Calculated properties

crystal & system & method & remark & E$_{ads}$ (negative for stable adsorption) [eV] \\
\hline
GaCl$_{3}$/Ru(0001), clean surface & intact molecule, surface coverage 0.99 nm^-2 & r2SCAN+rVV10 & this method missed its lab check; counts from the monomer, though the vapour can be largely dimers; at best metastable, as a reacted form is lower in r2SCAN+rVV10 & -2.76 \\
HfCl4 adsorbed on β-Si3N4(0001) with 6.0 F and 6.0 NH per nm² & coverage 0.67 per nm², intact & HSE06-D3//r2SCAN+rVV10 & not checked against measurements & -0.77 \\